Simulation summary

DFT-r2SCAN predicts that dilute Hf<sub>V</sub> in cubic VN (remark: with a chemical potential of -1.42 eV for the replaced atom) has a solution energy E<sub>sol</sub> (elemental solute reference) of -2.70 eV.